{"formula": "KHo(CO3)2", "sg": "C2/c", "case": "neutral C vacancy (V_C), C-rich conditions", "xc": "DFT (r2SCAN)", "change of net moment without 4f moments [μB]": 0.0}